DFT results

DFT (LDA) run on cubic double perovskite Ba2MgOsO6, at 3 GPa finished: mean density of states in a window of roughly ±0.2 eV centred on EF = 0.672 states/eV per atom, largest atomic spin magnetic moment = 0.002 Bohr magnetons
DFT (LDA) run on Co7Ni (No. 25), +1.5% biaxial strain in the (001) plane finished: mean density of states in a window of roughly ±0.2 eV centred on EF = 0.894 states/eV per atom, spin polarization near the Fermi level = -61.19 %, largest atomic spin magnetic moment = 1.637 Bohr magnetons